HSE06 gives Sr2AlGa3S4Se4 [Pm] (remark: doubtful: it includes the strain energy of another functional's geometry) a formation energy referenced to the Cccm phases of SrGa2S2Se2 and SrAl2S2Se2 of 0.574 meV/atom.